Computed values

| formula | space group | case | theory | remark | result |
|---|---|---|---|---|---|
| Au2Mn21C6 | Cm | middle impurity pair | PBEsol | doubtful | average DOS within approximately ±0.4 eV of the Fermi level 1.064 states/eV per atom; degree of spin polarisation around EF 1.51 %; total spin magnetic moment of the cell 7.134 Bohr magnetons; maximum site-projected spin moment 2.144 Bohr magnetons; pair binding energy (negative = bound) -0.169 eV |
| CsCl-type LaIn | Pm-3m | neutral La vacancy, 32-atom cell | HSE06 | - | average DOS within approximately ±0.4 eV of the Fermi level 0.507 states/eV per atom |